DFT results

r2SCAN meta-GGA predicts that orthorhombic MgFeCrO4 (space group #74) has a shear modulus μ of 72 GPa and a Young modulus of 190 GPa.
r2SCAN meta-GGA gives rhombohedral PdSnF6 (space group #148) a shear modulus μ of 20 GPa and a Young modulus of 49 GPa.
r2SCAN meta-GGA predicts that tetragonal MnNi15Zn4 (space group #123) has a shear modulus μ of 81 GPa and a Young modulus of 213 GPa.
r2SCAN meta-GGA predicts that SrAl3 (space group P63/mmc) has a shear modulus μ of 35 GPa and a Young modulus of 88 GPa.
DFT (PBEsol) gives orthorhombic Sc3CrC3 (space group #63) a shear modulus μ of 81 GPa and a Young modulus of 206 GPa.
r2SCAN meta-GGA predicts that hexagonal Zr4AlC3 (space group #194) has a shear modulus μ of 125 GPa and a Young modulus of 298 GPa.
r2SCAN+U predicts that rhombohedral sodium manganese trichloride (NaMnCl3) (space group #148) has a shear modulus μ of 13 GPa and a Young modulus of 35 GPa.
r2SCAN+rVV10 predicts that PbBi2Se4 (space group R-3m) has a shear modulus μ of 22 GPa and a Young modulus of 56 GPa.
r2SCAN meta-GGA gives monoclinic CoIn2Si2 (space group #12) a shear modulus μ of 21 GPa and a Young modulus of 58 GPa.
r2SCAN+U+rVV10 predicts that MnVO4 (space group Cmcm) has a shear modulus μ of 41 GPa and a Young modulus of 110 GPa.
r2SCAN+U predicts that zircon-type scandium vanadate (space group #141) has a shear modulus μ of 47 GPa and a Young modulus of 129 GPa.
r2SCAN meta-GGA predicts that D023 MnPd3 (space group #139) has a shear modulus μ of 55 GPa and a Young modulus of 149 GPa.
r2SCAN meta-GGA predicts that SrPd3O6 (space group Cmmm) has a shear modulus μ of 64 GPa and a Young modulus of 170 GPa.
DFT (PBEsol) predicts that monoclinic Sc3Au4Ga7 (space group #12) has a shear modulus μ of 38 GPa and a Young modulus of 102 GPa.
r2SCAN+rVV10 gives Nd2GeBr2 (space group P-3m1) a shear modulus μ of 16 GPa and a Young modulus of 41 GPa.
r2SCAN meta-GGA predicts that hexagonal Sc2BiTe (space group #194) has a shear modulus μ of 38 GPa and a Young modulus of 96 GPa.
r2SCAN+rVV10 gives tetragonal CaB2C2 (space group #140) a shear modulus μ of 105 GPa and a Young modulus of 254 GPa.
r2SCAN+rVV10 gives orthorhombic BiSc3S6 (space group #43) a shear modulus μ of 35 GPa and a Young modulus of 88 GPa.
r2SCAN meta-GGA predicts that orthorhombic TaVB3 (space group #63) has a shear modulus μ of 236 GPa and a Young modulus of 563 GPa.
r2SCAN meta-GGA predicts that Hf3CAs (space group Cmcm) has a shear modulus μ of 104 GPa and a Young modulus of 260 GPa.
r2SCAN meta-GGA predicts that BiScO4 (space group P2/c) has a shear modulus μ of 69 GPa and a Young modulus of 180 GPa.
r2SCAN+U predicts that Ca6MnSc(BO3)6 (space group P-1) has a shear modulus μ of 42 GPa and a Young modulus of 104 GPa.
r2SCAN+U+rVV10 gives orthorhombic BaCo(PO4)F (space group #19) a shear modulus μ of 38 GPa and a Young modulus of 99 GPa.
r2SCAN meta-GGA gives YbTl3 (space group Pm-3m) a shear modulus μ of 16 GPa and a Young modulus of 42 GPa.